Calculated properties

At the BLYP level, ZnCd3S4 in P63mc (remark: doubtful: it includes the strain energy of another functional's geometry) shows an E_mix (ref. CdS and ZnS, both P63mc) of 8.142 meV/atom.